We ran HSE06 on Si on Hf's site near the interface of monoclinic HfO2(001) on amorphous SiO2 (interface 1, 1.3 Å deep in monoclinic HfO2, 7 bonds to O) (remark: one site in one model; this method missed its lab check) and found that its isotropic Si-29 hyperfine coupling constant of the atom with the largest spin density, charge state -1 is -1482.3 MHz.
We ran HSE06 on an O vacancy near the interface of SiO2 on the polar faces of Al0.25Ga0.75N (a-SiO2/Al0.25Ga0.75N(000-1) N-face, interface 2, 4.7 Å into the a-SiO2, site bonded to 2 Si) (remark: one site in one model; its rebonding leaves an atom further out short of a bond; this method missed its lab check) and found that its isotropic Si-29 hyperfine coupling constant of the atom with the largest spin density, charge state +1 is -1038.7 MHz.
We ran HSE06 on a Si vacancy defect near the (001) Si/Si3N4 interface (d = 5.4 Å into Si from interface 1, 4 bonded Si neighbours) (remark: one site in one model; this method missed its lab check) and found that its isotropic Si-29 hyperfine coupling constant of the atom with the largest spin density, charge state -1 is -347.3 MHz.
We ran HSE06 on a Si vacancy defect near the (001) Si/Si2N2O interface (d = 2.1 Å into Si from interface 2, 4 bonded Si neighbours) (remark: one site in one model; this method missed its lab check) and found that its isotropic Si-29 hyperfine coupling constant of the atom with the largest spin density, charge state +1 is -221.0 MHz.
We ran HSE06 on nitrogen vacancy (V_N) close to the interface between amorphous Al2O3 and amorphous Si3N4 (d = 4.1 Å from interface 2 into a-Si3N4, local coordination 2 × Si) (remark: one site in one model; this method missed its lab check) and found that its isotropic Si-29 hyperfine coupling constant of the atom with the largest spin density, charge state 0 is -518.3 MHz.